DFT results

r2SCAN+rVV10 predicts that a surface Ru atom (bonded to 9 Ru, and to 2 C and Mo of the adsorbate; 0.2 Å above the adsorbate-free surface's top heavy atom; one of 2 alike) beside intact adsorbed Mo(C6H6)2 on bare Ru(0001) (coverage 0.99 per nm²) (remark: partly dissociated, with a bond stretched by over 18%; at best metastable, as a reacted form is lower) has a shortest bond length Ru-Ru of 2.65 Å, a longest bond length Ru-Ru of 2.78 Å, a shortest bond length Ru-C (to the adsorbate) of 2.14 Å, a longest bond length Ru-C (to the adsorbate) of 2.18 Å and a bond length Ru-Mo (to the adsorbate) of 2.94 Å.